monoclinic Sc2GeSiO7 (Cm, No. 8), +2.4% (010) biaxial strain, out-of-plane dimension fixed by GGA-PBE → mean NN distance 1.783 Å, distance from silicon to the closest atom in its first coordination shell 1.634 Å, maximum first-shell bond length around silicon 1.682 Å
trigonal ruthenium cobalt nickel germanide (RuCoNiGe6) (P3m1, No. 156), strained +1.8% in shear between [1-100] and [0001] by GGA-PBEsol → mean NN distance 2.432 Å, distance from ruthenium to the closest atom in its first coordination shell 2.478 Å, maximum first-shell bond length around ruthenium 2.590 Å
cubic Rb2TeBr6 (rubidium hexabromotellurate(IV)) (Fm-3m, No. 225), using the Rb2TeCl6 cell parameters by GGA-PBE → mean NN distance 2.938 Å, average distance from the Br site to its first coordination shell 2.709 Å
hexagonal Cs2Mn3N2Se (P6/mmm, No. 191) by GGA-PBE (remark: not the ground state; doubtful) → mean NN distance 2.539 Å, unit-cell edge length c 7.215 Å
monoclinic Ag-Au-Pd-Sn compound AgAuPdSn (Pm, No. 6), using the AgCuPdSn cell parameters by GGA-PBEsol → mean NN distance 2.754 Å, mean bond length between the Au site and its 12 nearest neighbours 2.830 Å
BaCaTi2O6 (P4mm), on the lattice of BaSrTi2O6 by GGA-PBE → mean NN distance 2.059 Å, mean bond length between the Ca site and its 12 nearest neighbours 2.792 Å
Pb2ZrTiO6 (P4mm), +2.4% biaxial strain in the (110) plane, other dimensions held by GGA-PBEsol → mean NN distance 2.071 Å, distance from zirconium to the closest atom in its first coordination shell 1.954 Å, maximum first-shell bond length around zirconium 2.081 Å
tetragonal Zr-Os-Cu compound Zr2OsCu (P4/mmm, No. 123), under uniaxial strain of +1.6% in the [110] direction, other dimensions fixed by GGA-PBE → mean NN distance 2.838 Å, distance from copper to the closest atom in its first coordination shell 2.848 Å, maximum first-shell bond length around copper 2.878 Å
GaSbSe2Te, two-dimensional (2D) nanosheet, biaxial in-plane strain ε = +4.5% by GGA-PBE → mean NN distance 2.807 Å, thickness d from the bottommost to the topmost atom 6.480 Å, distance from antimony to the closest atom in its first coordination shell 2.824 Å, maximum first-shell bond length around antimony 3.146 Å
Sr2TiRuO6 (I4/m), +1.6% biaxial strain in the (001) plane, other dimensions held by GGA-PBEsol (remark: doubtful) → mean NN distance 2.119 Å
Ti2AlN MAX phase, -3% (0001) biaxial strain, out-of-plane dimension fixed by GGA-PBEsol → mean NN distance 2.214 Å, distance from nitrogen to the closest atom in its first coordination shell 2.031 Å, maximum first-shell bond length around nitrogen 2.031 Å
Sc2InGaO6 (P-3m1), +2% biaxial strain in the (0001) plane, other dimensions held by GGA-PBEsol → mean NN distance 2.088 Å, distance from gallium to the closest atom in its first coordination shell 2.175 Å, maximum first-shell bond length around gallium 2.175 Å